Computed values

compound	theory	remark	result
substitutional point defect Ge_N in an unsupported h-BN monolayer	r2SCAN+rVV10	-	stable defect charge q (E_F = midgap) 0.00 e
Ti_W–H_ad complex in free-standing monolayer 2H-WS2	HSE	-	stable defect charge q (E_F = midgap) -1 e; upper end of the range of stable charges 0.00 e; smallest stable q (signed) -1 e
free-standing puckered monolayer SnSe with two neighboring selenium vacancies in the same atomic plane	r2SCAN+rVV10	-	stable defect charge q (E_F = midgap) 0.00 e
Cr_S point defect in suspended monolayer 2H-MoS2	dielectric-dependent range-separated hybrid r2SCAN	-	stable defect charge q (E_F = midgap) 0.00 e; upper end of the range of stable charges 1 e; smallest stable q (signed) -1 e
interstitial selenium embedded within a suspended 2H-phase WSe2 monolayer subjected to 2% equibiaxial compression	r2SCAN+rVV10	-	stable defect charge q (E_F = midgap) 0.00 e
extra Se atom on the surface of free-standing puckered monolayer GeSe	HSE	-	stable defect charge q (E_F = midgap) 0.00 e; upper end of the range of stable charges 0.00 e; smallest stable q (signed) -2 e
interstitial Pt inside the layer in free-standing monolayer 1T-PtS2	HSE	a further charge may be stable	stable defect charge q (E_F = midgap) 0.00 e; upper end of the range of stable charges 1 e; smallest stable q (signed) -1 e
Se interstitial inside the layer of free-standing monolayer 2H-MoSe2	dielectric-dependent range-separated hybrid r2SCAN	-	stable defect charge q (E_F = midgap) 0.00 e; upper end of the range of stable charges 2 e; smallest stable q (signed) -1 e
Nb_Mo–H_ad complex in free-standing monolayer 2H-MoTe2	r2SCAN+rVV10	-	stable defect charge q (E_F = midgap) 0.00 e
S-site Cl in free-standing 1T-ZrS2 single layer	r2SCAN+rVV10	-	stable defect charge q (E_F = midgap) 1 e
S on Se's site in free-standing monolayer 1T-HfSe2	HSE	-	stable defect charge q (E_F = midgap) 0.00 e; single stable charge state 0.00 e
an adatom of Au on free-standing monolayer 1T-SnS2	rev-vdW-DF2	-	stable defect charge q (E_F = midgap) 1 e
Te vacancy (V_Te) in an unsupported GaTe monolayer	rev-vdW-DF2	-	stable defect charge q (E_F = midgap) 0.00 e
substitutional Nb on the W site in freestanding WSi2N4 monolayer	rev-vdW-DF2	-	stable defect charge q (E_F = midgap) -1 e
Se-site H in free-standing 1T-SnSe2 single layer	HSE	-	stable defect charge q (E_F = midgap) 1 e; upper end of the range of stable charges 1 e; smallest stable q (signed) 0.00 e
Cu on Ga's site in free-standing monolayer GaS	HSE	a charge is only barely stable	stable defect charge q (E_F = midgap) 0.00 e; upper end of the range of stable charges 1 e; smallest stable q (signed) -2 e
Ag on Pd's site beside a vacancy of Se in free-standing monolayer PdSe2 (pentagonal)	rev-vdW-DF2	-	stable defect charge q (E_F = midgap) 0.00 e
an adatom of Se on free-standing monolayer 1T-PtSe2	rev-vdW-DF2	-	stable defect charge q (E_F = midgap) 0.00 e
O vacancy (V_O) in an unsupported SnO monolayer	dielectric-dependent range-separated hybrid r2SCAN	a further charge may be stable	stable defect charge q (E_F = midgap) 0.00 e; upper end of the range of stable charges 2 e; smallest stable q (signed) -2 e
substitutional Al on the In site in freestanding InSe monolayer	HSE	-	stable defect charge q (E_F = midgap) 0.00 e; single stable charge state 0.00 e
V in place of W in free-standing 2H-WTe2 (monolayer)	r2SCAN+rVV10	-	stable defect charge q (E_F = midgap) -1 e
substitutional niobium on the zirconium sublattice of an unsupported β-ZrNCl monolayer	HSE	-	stable defect charge q (E_F = midgap) 1 e; upper end of the range of stable charges 1 e; smallest stable q (signed) 0.00 e
S-site H in free-standing 1T-HfS2 single layer	dielectric-dependent range-separated hybrid r2SCAN	-	stable defect charge q (E_F = midgap) 1 e; upper end of the range of stable charges 1 e; smallest stable q (signed) 0.00 e
O_Se in free-standing monolayer Janus 2H-MoSSe	HSE	-	stable defect charge q (E_F = midgap) 0.00 e; single stable charge state 0.00 e